First-principles data

| Compound | Space group | System | Method | Remark | Result |
|---|---|---|---|---|---|
| SnGeS3Se | P1, no. 1 | - | LDA | doubtful | directional harmonic mean hole mass ⟨1/m_h*⟩⁻¹ 0.675 m_0 |
| Al5P4As | I-4, no. 82 | - | HSE06@PBE | - | calculated VBM–CBM gap 2.24 eV |
| CdInGaSe4 | I-4, no. 82 | - | PET-OMat-S (machine-learned potential) | - | cell volume per atom 28.5 A^3/atom |
| TlAu7O4 | C2/m, no. 12 | - | r²SCAN | - | electron band mass 0.40 m_0 |
| Pb2ZrTiO6 | P4/mmm, no. 123 | - | LAK | - | calculated VBM–CBM gap 2.22 eV |
| C2SiN4 | Imma, no. 74 | - | PBEsol | - | calculated VBM–CBM gap 0.00 eV |
| HfZr3S2Se6 | Pm, no. 6 | under uniaxial strain of -1.5% in the [010] direction | GFN1-xTB (tight binding) | doubtful: it relaxed to a cell whose proportions differ from the given one's by over 8% | cell volume per atom 23.9 A^3/atom |
| Mg2GaAl3O8 | C2/m, no. 12 | under biaxial strain of -0.8% in the (100) plane | PBE | doubtful | directional harmonic mean hole mass ⟨1/m_h*⟩⁻¹ 1.116 m_0 |